DFT results

r2SCAN+rVV10 gives Rb4HI2Cl (No. 10) an n-type DOS effective mass of 1.0 m₀, an effective density of states in the conduction band at 300 K of 2.5e+19 per cm³, an energy separation to the next conduction band of 0.50 eV, an effective hole mass of 11 m₀, a hole DOS mass mdh of 9.3 m₀ and a valence band effective density of states Nv at 300 K of 7.1e+20 per cm³.
r2SCAN gives LaRh5 (No. 74) a 5d orbital population per La atom (occupied states) of 2.0, a La 5d-band center vs. EF (occupied states) of -2.58 eV, a 4f orbital population per La atom (occupied states) of 0.2, a La 4f-band center vs. EF (occupied states) of -1.75 eV, a 4d orbital population per Rh atom (occupied states) of 8.2 and a Rh 4d-band center vs. EF (occupied states) of -2.56 eV.
r2SCAN gives LaCu2SbAs (No. 129) a ħω_p (intraband, unscreened) of 3.93 eV, a smallest principal value of unscreened ħω_p of 1.89 eV, a first (lowest) plasmon energy of 14.68 eV, a solar energy absorption of an opaque layer of 47 %, a luminous transmittance T_lum for a 10 nm thin film of 21 % and a bandwidth of hyperbolic dispersion of 0.00 eV.
r2SCAN gives Sr4GaBi (C2/c) a magnetic moment on the gallium atom of 0.04 μB and a magnetic moment on the bismuth atom of 0.04 μB.
HSE06 predicts that ErTmAg2Te4 (No. 35) (remark: 4f levels left out) has a calculated E_gap of 1.41 eV.
r2SCAN gives Mg5ZnIn6 (No. 71) a ratio of absorption cross-section to particle volume for a small sphere suspended in water at wavelengths of 400 to 700 nm of 5.0 μm²/μm³ and a ratio of absorption cross-section to particle volume for a small sphere suspended in water at wavelengths of 700 to 1350 nm of 2.0 μm²/μm³.
r2SCAN+rVV10 predicts that Rb2CuAmCl6 (C2/m) has a NN Cu–Cl separation of 2.43 angstrom, a NN Am–Cl separation of 2.72 angstrom and a NN Rb–Cl separation of 3.32 angstrom.
r2SCAN predicts that Ag2AuV3S6 (No. 189) has a magnetization M of 0.00 μ_B/atom.
HSE06 gives Cu5Zn4Te3O18 (No. 15) a highest Cu on-site moment magnitude within atom-centered spheres of 0.78 μB and a highest O on-site moment magnitude within atom-centered spheres of 0.11 μB.
r2SCAN+U gives U2Pu3O10 (No. 12) a μ_0M_s of 0.93 T.
r2SCAN predicts that Ca2IrZnN (No. 123) has a 5d orbital population per Ir atom (occupied states) of 7.8, an Ir 5d-band center vs. EF (occupied states) of -3.18 eV, a 3d orbital population per Zn atom (occupied states) of 10, a Zn 3d-band center vs. EF (occupied states) of -7.48 eV, a 2p orbital population per N atom (occupied states) of 4.4 and a N 2p-band center vs. EF (occupied states) of -5.38 eV.
r2SCAN+rVV10 gives La6NiBi2 (P-62m) a magnetization M of 0.12 μ_B/atom.